formula & space group & method & enthalpy of formation [eV/atom] \\
\hline
Ba3NiO4 & R-3c & r2SCAN+rVV10 & -2.43 \\